DFT results

compound; space group; system; theory; remark; static dielectric constant κ
InAl4SbAs4; Imm2; at 6 GPa; r2SCAN; doubtful; 10.9